Rh-Pd-Sn compound Rh2PdSn4 (R-3m) / r2SCAN / bulk modulus K 122 GPa
ScRh2 (Fd-3m) / r2SCAN / bulk modulus K 189 GPa
Ca-Pd-Ga compound Ca3Pd2Ga2 (Pbcm) / r2SCAN / bulk modulus K 59 GPa
zirconium nickel germanide (Zr6NiGe2) (P-62m) / r2SCAN / bulk modulus K 124 GPa
SrCa3Pd4 (P4/mmm) / r2SCAN / bulk modulus K 57 GPa
ordered Hf0.5Ti0.5B2 (P6/mmm) / r2SCAN / bulk modulus K 257 GPa
Y-Ir-Ga compound Y4Ir4Ga (C2/m) / r2SCAN / bulk modulus K 124 GPa
Fe3Al (I4/mmm) / r2SCAN / bulk modulus K 153 GPa [experimental value: Fe3Al (Fm-3m): bulk modulus = 136 GPa (298 K, isothermal)]